Within rVV10, a (010)-oriented surface of monoclinic Zr4CN3 (#12) (slab thickness = 8.1 Å) is found to have a density of states within about 0.2 eV of the Fermi level of 0.485 states/eV per atom.
Within HSE06@PBE, a (11-20)-oriented surface of rhombohedral ordered CdSe0.5Te0.5 (#160) (slab thickness = 6.8 Å) is found to have an ionization potential of 5.94 eV.
A (001)-oriented surface of fcc titanium (slab thickness = 12.3 Å) was studied in WC, where its work function equals 4.10 eV. In experiments on Ti (P63/mmc), the work function is 4.45 eV (photoelectric).
Within DFT (PBE), tetragonal ordered InSb0.5As0.5 (#115) is found to have a density of 5.365 g/cm³, a mean distance to the nearest neighbour of 2.748 Å, a mean distance from As to its 4 nearest neighbours of 2.718 Å and a mean distance from Sb to its 4 nearest neighbours of 2.840 Å.
A germanium-for-silicon substitution in cubic CoNiSi (#216) (sublattice concentration 1/8) was studied in MACE-MPA-0 (machine-learned potential), where its substitution energy equals 0.44 eV.
The (11-20) surface of Ga3Al2As3Sb2 (R3m) (6.2 Å film) was studied in PET-OMat-S (machine-learned potential), where its surface energy equals 0.53 J/m².
Within MACE-MPA-0 (machine-learned potential), Fe2ScIn3S8 (R-3m) is found to have a shear modulus (Hill average) of 27.80 GPa, a Young's modulus (Hill average) of 74.29 GPa, a highest zone-centre vibration of the computed cell of 294.6 cm⁻¹, an energy of mixing from FeIn2S4 and FeSc2S4 in the Fd-3m structure of 15.95 meV/atom, a Poisson's ratio (Hill average) of 0.336 and a longitudinal speed of sound in a polycrystal of 5.189 km/s.
A lead-for-bismuth substitution (3-fold site) in monoclinic BiSbS3 (#8) (sublattice concentration 1/6) was studied in DFT (LDA) (remark: doubtful), where its net spin moment of the cell equals 0.028 μB and its largest spin moment on one atom equals 0.004 μB.